CH3C overlayer on W(110), slab area 1.14 × 10⁻¹⁴ cm² per cell / RPBE//rev-vdW-DF2 / mean reaction energy per adsorbate for forming the adlayer from CH4(g) and H2(g), at 10.5 nm⁻² 2.14 eV
F_O in low-density a-InGaZnO4 (5.53 g/cm³), charge +1, as a fluoride ion, with F bonded to In at 2.12 Å, Ga at 2.17 Å, Zn at 2.19 Å / r²SCAN (remark: a learned potential made the glass) / highest harmonic frequency from a partial Hessian of the defect atoms only 420 cm-1 / AIM charge q(F) of that atom -0.80 e
F on O's site in amorphous In-Ga-Zn oxide (In:Ga:Zn = 5:1:3), at an O site originally bonded to Zn at 2.06 Å, In at 2.09 Å, In at 2.12 Å, In at 2.46 Å, Fermi level at the conduction band minimum, against ½F2 and ½O2 / HSE (remark: a learned potential made the glass; not checked against measurements; one site in one model) / charged-state formation energy (q = +1) -1.44 eV
gaseous GeH3(SiMe3), name: (trimethylsilyl)germane / PBE0-D3(BJ)//ωB97X-D3(BJ) (remark: not checked against measurements) / adiabatic ionization energy 8.33 eV